Calculated properties

r²SCAN run on MgPtAuIn (#216) finished: R(450 nm) = 70 %, R(550 nm) = 68 %, R(633 nm) = 60 %, R(650 nm) = 59 %